Computed values

At the DFT-r2SCAN level, Si: silicon with 2 Sn added and 3 Si removed, structure 9069bd shows an energy from the start of -0.22 eV.